Simulation summary

With RPBE, we obtain for Hf in hcp Ru at the symmetric tilt grain boundary with boundary plane (10-12) and rotation axis [1-210] (area per solute atom of 0.69 nm²) (remark: the same calculation in r2SCAN missed its lab check) a minimum segregation energy over all sites, relative to a substitutional site in bulk Ru (negative if bound) of -0.84 eV.

Calculations on a Sb atom (in C2H6O2Sb; bonded to 2 O, and to O of the surface) of the adsorbed product of the step O-Sb(OEt)2* + H2O → O-Sb(OH)(OEt)* + EtOH (earlier: Sb(OEt)3 binds at O-H and loses OEt as EtOH) on low-cristobalite SiO2 (101) facet terminated by single silanols at 4.9/nm² (areal coverage of 0.61 per square nanometer) with PBEsol ΔSCF on r²SCAN+rVV10 geometries (remark: its lab check passed, but had no case like this; its calibration, in a metal, may not carry over; the product may have lower forms; less sure, as electrons probably drifted into a level that the hole pulls down) yield a Sb 3d5/2 binding energy (referenced to the vacuum level of the adsorbate-free surface, calibrated to one measured line) of 536.72 eV.

With r2SCAN, we obtain for ZrN (Fm-3m) (stretched along [221], otherwise unconstrained) (remark: not checked against measurements) an engineering strain at the peak of the tensile stress–strain curve of 30 %.

Calculations on an N atom (in C6H19N3OTa; bonded to 2 C and Ta; one of 3 alike) of the adsorbed product of the step O-Ta(NMe2)4* + H2O → O-Ta(NMe2)3(OH)* + HNMe2 (earlier: Ta(NMe2)5 binds at O-H and loses NMe2 as HNMe2) on amorphous Ta2O5 with 4.7 OH groups/nm² (areal coverage of 0.79 per square nanometer) with HSE06 ΔSCF on r²SCAN+rVV10 geometries (remark: its lab check passed, but had no case like this; one small patch, and a learned potential made the glass; the surface is metastable, as it has a lower form; the product may have lower forms) yield a N 1s binding energy (referenced to the vacuum level of the adsorbate-free surface, calibrated to one measured line) of 402.96 eV.

Calculations on Ta impurity in WC (P-6m2) (rich limits from the elemental reference phases or the onset of spontaneous vacancy formation, neglecting secondary compound phases) with RPBE on r²SCAN geometries (remark: the same calculation in r2SCAN missed its lab check) yield an activation energy for W-vacancy-mediated diffusion at equilibrium under W-rich conditions, referenced to the most stable site of 9.64 eV and a Q (V_W mechanism, equilibrium, C-rich, from the most stable site) of 9.23 eV.

Calculations on the Au_i defect in cubic Dy2O3 with DD-RSH-CAM (remark: a lower state may be missing; spin-orbit coupling matters here, and is left out; the carriers may be the host's own; less sure for a partly filled d or f shell; an unsure finite-size correction; a charge may not be stable; the host's gap may be too wide; this method missed its lab check) yield a (4+/5+) transition level above the valence band of 0.58 eV and a (4+/5+) transition level below the conduction band of 6.15 eV.

Calculations on the initially bare monoclinic WO3 (001) surface at a HF coverage of 2.8 nm⁻² (surface unit cell of 1.08 nm²) with rev-vdW-DF2//r²SCAN+rVV10 yield a vacuum level offset between the modified and unmodified surfaces (modified minus unmodified), referenced to the bulk-like region of the slab of 0.10 eV.

Calculations on the ligand transfer F* + TiCl4 → Cl* + TiFCl3, which hands Cl to a top Al atom (originally bonded to 5 F; already with 1 Cl in place of as many F) on five-coordinate site of α-AlF3(01-12) (surface unit cell of 1.92 nm²) with RPBE//r²SCAN+rVV10 (remark: not checked against measurements; other bonds change too; the ligand ends on another atom) yield a ΔE (separated reactants → separated products) of 0.17 eV.

Calculations on breakdown of Pt(CH2CHCH2)(CH2CHCH) already adsorbed on platinum (111) into Pt(CH2CHCH2)* and CH2CHCH* with harmonic transition-state theory on rev-vdW-DF2 (remark: this method missed its lab check on barriers) yield a log10 of the rate constant of the forward reaction in s⁻¹ at 200 °C of 9.4, a log10 of the rate constant of the forward reaction in s⁻¹ at 300 °C of 10.0, a log10 of the rate constant of the forward reaction in s⁻¹ at 400 °C of 10.4 and a log10 of the backward rate constant in site⁻¹ s⁻¹ at 300 °C and unit coverages of 9.2.

Calculations on La_Zr-Ge_Zr in m-ZrO2 (charge 0, spin 1/2, about C1 symmetry, nucleus: Zr with 7 O at 2.06 to 2.21 Å, 2.18 Å from the atom with the most spin) with r²SCAN on HSE06 geometries (remark: a lower, rearranged state exists; the isotropic part lacks core polarization; in a test radical the isotropic part was over 25% off the all-electron value) yield a ⁹¹Zr dipolar hyperfine term T (A∥ = a_iso + 2T) of 0.35 MHz.

With rev-vdW-DF2, we obtain for an ordered monolayer of the carboxylic acid C12H24O3 (R-COOH → RCOO* + H*, R = 11-hydroxyundecyl, H* on a surface anion) on bare AlN(10-10) surface (areal density 4.32 nm⁻², 2-molecule supercell) (remark: this kind of calculation missed its lab check; such tilts were far too large) a mean tilt angle θ of the tails relative to the surface normal of 39.5 °.

Calculations on the vapor-phase ligand metathesis of ZrH2Cl2 with AlH3 giving ZrH3Cl and AlH2Cl with r²SCAN-D4//ωB97X-D3(BJ) (remark: not checked against measurements) yield a ΔH_rxn at 298 K of 58.3 kJ/mol.

Calculations on an isolated slab with 6 metal-atom layers built from bulk ferroelectric Pca21 Hf0.5Zr0.5O2 in the (010) orientation (peroxide-forming O adatoms at a coverage of 2 per 27 Å² on each side, polar axis along [001], Hf and Zr on alternating planes) with r²SCAN+rVV10 (remark: not checked against measurements) yield an interlayer spacing between cation layers 1 and 2 (numbered from the surface with the higher vacuum level) of 2.353 angstrom, an interlayer spacing between cation layers 2 and 3 (numbered from the surface with the higher vacuum level) of 2.693 angstrom, an interlayer spacing between cation layers 3 and 4 (numbered from the surface with the higher vacuum level) of 2.353 angstrom, an interlayer spacing between cation layers 4 and 5 (numbered from the surface with the higher vacuum level) of 2.682 angstrom and an interlayer spacing between cation layers 5 and 6 (numbered from the surface with the higher vacuum level) of 2.440 angstrom.

Calculations on a C atom (in C4H12InN2; bonded to 3 H and N; C-N 1.44 Å; one of 2 alike) of the adsorbed product of the step O-H* + In(NMe2)3 → O-In(NMe2)2* + HNMe2 on hydroxylated (0001) slab of wurtzite ZnO (bridging OH: 5.6 nm⁻²) (areal coverage of 0.92 per square nanometer) with r²SCAN ΔSCF on r²SCAN+rVV10 geometries (remark: its lab check passed, but had no case like this; the slab has an unscreened polarization field; the slab's own field lowers the top's lines by roughly 0.2 eV against the substrate's; the product may have lower forms) yield a C 1s binding energy (referenced to the vacuum level of the adsorbate-free surface, calibrated to one measured line) of 288.42 eV.

With TASK on r²SCAN geometries, we obtain for Hf-substituted α-Ga2O3 (R-3c, 1.56% Hf on the Ga site, 6.5×10²⁰ cm⁻³) (periodically doped with neutral impurities, r2SCAN cell parameters from before doping, excluding SOC) (remark: not checked against measurements) a Fermi energy EF above the conduction-band minimum (CBM) of 0.812 eV.

With HSE06+rVV10 on r²SCAN+rVV10 geometries, we obtain for one Ti atom adsorbed on 6% biaxially tensile-strained free-standing pristine monolayer 1H-MoS2 (remark: not checked against measurements; may not be converged; a trap on the path costs more to leave; the highest hop lies on one face, not in the crossing) a through-plane migration barrier across the sheet from the landing site of 0.44 eV.

Calculations on Al diffusion along the Σ13 (431)[-111] symmetric tilt grain boundary in bcc Mo with RPBE (remark: the same calculation in r2SCAN missed its lab check) yield a migration energy of the Al–vacancy pair on Mo sites along [-111] of 0.92 eV, a migration energy of the Al–vacancy pair on Mo sites along [2-57] of 1.14 eV, a migration activation energy Em of interstitial(cy) Al parallel to [-111] of 0.81 eV and a migration activation energy Em of interstitial(cy) Al parallel to [2-57] of 1.45 eV.

Calculations on S on As's site next to interstitial H in zinc-blende GaAs (F-43m) (charge +1, spin 1/2, about C3v symmetry, nucleus: As with 4 Ga at 2.44 to 2.45 Å, 8.52 Å from the atom with the most spin, mean of 3 alike) with PBEsol on HSE06 geometries (remark: this charge is never the stable one; the isotropic part lacks core polarization; in a test radical the isotropic part was over 25% off the all-electron value) yield a ⁷⁵As isotropic hyperfine coupling constant a_iso of 26.9 MHz and an axial hyperfine interaction parameter b for ⁷⁵As (where A∥ = a + 2b) of 5.34 MHz.

Calculations on a surface Ge atom (bonded to 2 Ge, and to Mo of the adsorbate; 0.1 Å below the adsorbate-free surface's top heavy atom) beside the adsorbed product of the step MoO2Cl* → MoO2* + Cl* (earlier: MoO2Cl2 dissociates at its bond to Cl) on bare Ge(100) p(2×2) surface with tilted dimers (areal coverage of 0.78 per square nanometer) with r²SCAN ΔSCF on r²SCAN+rVV10 geometries (remark: its lab check passed, but had no case like this; a 3p hole stands in for the 3d one; the product may have lower forms) yield a Ge 3d5/2 binding energy (referenced to the vacuum level of the adsorbate-free surface, calibrated to one measured line) of 33.73 eV, a XPS chemical shift of Ge 3d5/2 from the substrate component of -0.07 eV, a Ge 3d5/2 CLS in the initial-state approximation, relative to the substrate peak of -0.09 eV and a core-hole screening contribution to the Ge 3d5/2 BE shift relative to the substrate signal of 0.02 eV.

Calculations on the Mn_Hf defect in HfSiO4 (I4_1/amd) (charge -2, spin 5/2, about D2d symmetry, nucleus: O with 1 Si at 1.60 Å, 1 Hf at 2.15 Å and 1 Mn at 2.17 Å, 2.17 Å from the atom with the most spin, mean of 4 alike) with r²SCAN on HSE06 geometries yield a ¹⁷O quadrupole coupling constant of -2.55 MHz and a spin-up minus spin-down electron count in the atom's Voronoi cell of 0.041 electrons.

With r²SCAN ΔSCF on r²SCAN+rVV10 geometries, we obtain for an O atom (bonded to H and C, and to Ti of the surface; donating an H bond to Cl) of intact adsorbed MeOH on chlorinated rutile TiO2(110), with 2.6 terminal Cl and 2.6 bridging Cl per nm² (areal coverage of 0.87 per square nanometer) (remark: its lab check passed, but had no case like this) an O 1s binding energy (referenced to the vacuum level of the adsorbate-free surface, calibrated to one measured line) of 539.36 eV, a XPS chemical shift of O 1s from the substrate component of 2.78 eV, an O 1s CLS in the initial-state approximation, relative to the substrate peak of 1.06 eV and a core-hole screening contribution to the O 1s BE shift relative to the substrate signal of 1.72 eV.

With r²SCAN-D4//ωB97X-D3(BJ), we obtain for the gas-phase dissociative ionization e⁻ + PH(NEt2)2 → P(NEt2)2⁺ + H + 2 e⁻ (remark: not checked against measurements) a 0 K thermochemical limit for the reaction of 8.32 eV.

Calculations on interstitial V at the Lomer edge dislocation in Si (Fd-3m) (Burgers vector 1/2⟨110⟩, line along ⟨110⟩, glide plane (001), core structure: 5/7 ring, one defect per 15.4 Å of line) with r2SCAN (remark: this method missed its lab check; may be much too strong, as the cell's other dislocations add to the shear; the clean core has a lower form, which was corrected for; the crystal between the cell's cores is strongly sheared) yield a defect–dislocation binding energy at EF = EV + 0.21 eV, positive for attraction of 0.35 eV and a defect–dislocation binding energy at EF = EV + 0.54 eV, positive for attraction of 0.56 eV.

With rev-vdW-DF2 on r²SCAN+rVV10 geometries, we obtain for one He atom in amorphous Sc2O3 (at one cell's lowest site, centred 2.19 Å from the nearest atom of the undisturbed glass, closest contact He to O 2.31 Å) (remark: not checked against measurements; a learned potential made the glass) a binding energy of the dissolved species in the host (free gas as zero, negative if bound) of 0.68 eV.